Simulation summary

| crystal | symmetry | system | functional | remark | result |
|---|---|---|---|---|---|
| first intermediate in the aqueous cleavage of the Ge-N bond of GeF3-NHGe(OH)3 (a cluster model of the oxidised surface of a nitride of Ge) by H2O2 (keeping its O-O bond) | - | 3 further explicit waters, etchant at 1 mol/L, associative path; at this point: adduct | ωB97M-V/SMD//B3LYP-D4 | - | Wiberg bond index of the Ge–N bond to the leaving group 0.82; IAO-derived charge of the germanium center 1.85 e; intrinsic atomic orbital (IAO) charge of the departing nitrogen -1.09 e; Wiberg bond order of the new Ge–O bond 0.46 |
| one Sn adatom at the triangular-microfaceted B step of the Rh(111) surface | - | - | PBEsol | - | d$_{NN}$(Rh) at the step foot 2.68 Å; q$_{Bader}$ at the step foot 0.53 e; absolute value of the Hirshfeld magnetic moment at the step's foot 0.00 μB |
| α-Al$_{2}$O$_{3}$ | - | V$_{\mathrm{Al}}$-Hf$_{\mathrm{Al}}$ pair, spin-2 center in the +2 charge state, symmetry close to C1 | HSE06 | the ground state is unsure | total aluminum spin population -0.06 electrons; total hafnium spin population 0.00 electrons; total oxygen spin population 4.07 electrons |
| Al(C2H5)2Cl adsorbed on Al-terminated θ-CuAl2(001) | - | - | detailed balance with unit sticking on optB88-vdW//rev-vdW-DF2 | the same calculation in rev-vdW-DF2 missed its lab check on binding energies | log₁₀ of the desorption rate coefficient in s⁻¹ at 200 °C 1.0 |
| a bilayer of H-WSeTe (Se-W-Te from the bottom) on H-WSeTe (Te-W-Se from the bottom) sliding from AbA BaB to AbA CbC stacking | - | sites lettered from the bottom, anions in capitals | rev-vdW-DF2 | not checked against measurements; sensitive to the choice of valence shells | interlayer binding energy per unit area in the AbA BaB configuration 22.63 meV/Å^2; activation barrier E$_{a}$ for lateral sliding from the AbA BaB stacking order 23.96 meV per unit cell; energy barrier per unit area for sliding out of AbA BaB stacking 2.374 meV/Å^2; sliding energy barrier from AbA CbC stacking 9.46 meV per unit cell; max. interlayer shear stress (initial stacking AbA BaB) 513 MPa |
| bare Si(100), with buckled dimers (p(2×2)) | - | N atom (bonded to H, C and Si) of intact adsorbed SiH2(NHtBu)2, coverage 0.42 per nm² | r2SCAN on r2SCAN+rVV10 geometries | at best metastable, as a reacted form is lower | ground-state partial charge on N from Bader analysis -1.63 e; Bader charge on core-ionised N, counting the hole's positive charge -1.42 e; core-hole-induced increase in the adsorbate's Bader electron count (overestimates CT) 0.23 |
| single H trapped at an O vacancy in amorphous In–Nb–O with an In:Nb cation ratio of 5:1 | - | mean value over the sites | r²SCAN | a learned potential made the glass; not checked against measurements; the RPA puts such levels lower in energy; single trapped electrons weren't searched, and may be lower in hybrids; some of its traps are shallow in r2SCAN, and may ionise in a larger cell | (−1/+1) transition level below the conduction band -0.90 eV; trap depth below E$_{C}$ of the (+1/-1) level, after any downhill migration hop in each charge state -1.10 eV |
| bare Co(0001) surface | - | ordered monolayer of the phosphonic acid C18H39O3P (R-PO(OH)2 → RPO3H* + ½ H2, R = octadecyl) | rev-vdW-DF2 | this kind of calculation missed its lab check | packing density with the lowest energy per molecule among 3.17, 3.81 and 4.76 4.76 molecules/nm² |
| amorphous InGaZnO_x (In/Ga/Zn molar ratio 1/3/2) | - | O atom (bonded to 1 In and 2 Ga; 2.53 Å from the defect) at an O vacancy (charge +2; the missing O was bonded to 1 In, 2 Ga and 1 Zn; nearest metals In at 2.0 Å, Ga at 2.3 Å, Zn at 2.4 Å, Ga at 2.4 Å and In at 2.7 Å) | LAK on r2SCAN geometries | such values missed their lab check; a learned potential made the glass; includes a lasting rearrangement of the glass | ¹⁷O quadrupole coupling C_Q (eQV_zz/h) 3.88 MHz |
| HfSiO$_{4}$ glass | - | reaction Si-O + NH3 → Si-NH2 + H-O of one molecule with one Si-O bond, one 1.62 Å bond taken as typical, in a 138° Si–O–Si linkage with 4 O on the attacked Si and 2 Si on the leaving-group O, on reaching the transition state | r2SCAN+rVV10 | a learned potential made the glass; other bonds change too | Bader effective charge of the Si being attacked 3.22 e; QTAIM charge of the leaving O atom -1.52 e; Bader charge of the nitrogen from the molecule -1.55 e; net atomic charge of the transferred H from Bader analysis 0.62 e |
| the reaction Ru(dmpd)2* + O* → Ru(dmpd)* + CH3C(CH2)CHC(CH3)CH2O* on Ru(10-11) | - | dmpd: 2,4-dimethylpentadienyl | r2SCAN+rVV10//rev-vdW-DF2 | the same calculation in rev-vdW-DF2 missed its lab check; the path may rise further; a lower path, on which other bonds change too, may exist; only an estimate, as no saddle converged | activation energy relative to the separately adsorbed reactants 0.65 eV |
| wurtzite GaN | P6$_{3}$mc | Sn$_{\mathrm{Ga}}$-Li$_{\mathrm{Ga}}$ pair, ground-state structure at each charge state q | HSE06 | not checked against measurements | lowest principal elastic dipole moment at charge 0 (positive sign: defect expands the lattice) 8.3 eV; intermediate principal elastic dipole component, charge 0 (sign convention: positive = expansive) 9.4 eV; largest principal value of the elastic dipole tensor in charge state 0 (positive for lattice expansion) 11.7 eV |
| the reaction Si2Cl6* → SiCl2SiCl3* + Cl* on Si/Ti-terminated C54-TiSi2(131) (axes a < b < c) | - | - | harmonic transition-state theory on RPBE//rev-vdW-DF2 | the saddle is mainly another motion than the bond's breaking; the reactant is unbound in this method, so this means little | log10 of the forward rate constant in s⁻¹ at 200 °C 9.6; log10 of the forward rate constant in s⁻¹ at 300 °C 10.1; log10 of the forward rate constant in s⁻¹ at 400 °C 10.4 |
| gaseous SiCl2(NMe3) | - | name: dichloro(trimethylamine)silicon | binary-encounter-Bethe (BEB) theory on G0W0 levels//ωB97X-D3(BJ) | not checked against measurements | ionization rate constant K$_{iz}$ for Maxwellian electrons at T$_{e}$ = 2 eV 8.2e-16 m³/s; ionization rate constant K$_{iz}$ for Maxwellian electrons at T$_{e}$ = 3 eV 5.7e-15 m³/s; ionization rate constant K$_{iz}$ for Maxwellian electrons at T$_{e}$ = 5 eV 3.4e-14 m³/s; ionization rate constant K$_{iz}$ for Maxwellian electrons at T$_{e}$ = 10 eV 1.6e-13 m³/s |
| one chlorine atom introduced into the amorphous Ru$_{37}$Ta$_{37}$N$_{26}$ structure | - | in one cell, at the most stable site, with nearby atoms Ru 2.43, Ta 2.49, Ta 2.52, Ta 2.86, Ta 3.05, Ta 3.11 Å away, without zero-point energy | RPBE on rescaled r2SCAN geometries | not checked against measurements; a site's energy may be too low, if the glass itself settled; a most stable site has a host atom moved to another place, and a lower one may have been missed; a learned potential made the glass | solution energy per atom at the most stable site relative to Cl$_{2}$ gas 0.55 eV |
| cubic SrTiO$_{3}$ (Pm-3m) with a 3.7% La fraction on the Sr sublattice (6.2×10²⁰ cm⁻³) | - | periodically repeated neutral dopants, lattice constants fixed at the undoped r2SCAN values | r²SCAN | not checked against measurements; forms that distort the whole host were lower | SOC correction to E$_{F}$ − E$_{C}$ in a rigid-band model of the pristine host at equal electron density 0.009 eV |